Computed values

1. HfZrO4 (space group Pc), -1% biaxial strain in the (100) plane: LDA (remark: doubtful) hole effective mass (harmonic mean over directions) 2.748 m0
2. CdPbSe2 (space group No. 160): rev-vdW-DF2 V/N 30.3 Å3/atom
3. HfN3Zr2 (space group No. 139): optB86b-vdW theoretical bandgap 0.00 eV
4. MnS2Zn (space group No. 8), biaxial ε∥ = +0.75%, (010) plane: PBEsol d_max from Mn to its first coordination shell 2.379 angstrom, (010) out-of-plane strain -0.669 %
5. Pb6Se3Sn2Te5 (space group No. 38), biaxial ε∥ = -0.5%, (001) plane: GFN1-xTB (tight binding) strain energy 1.172 meV per atom, average in-plane stress (σxx + σyy)/2 (tensile > 0) -1.364 GPa
6. HgPbSe2 (space group No. 187): r²SCAN density of states within about 0.2 eV of the Fermi energy 0.138 states/eV per atom
7. AuCoSn2 (space group No. 164): MACE-MPA-0 (machine-learned potential) elastic stiffness c44 40.16 GPa, Hill-averaged Poisson ratio 0.324, longitudinal sound speed in the polycrystalline material 3.811 km/s, vt (polycrystal) 1.944 km/s, elastic Debye temperature θD 239.5 K
8. Co3Cu4Ni (space group No. 5): MACE-MPA-0 (machine-learned potential) lowest q = 0 optical phonon frequency ν_opt (minus sign if imaginary) 112.5 cm^-1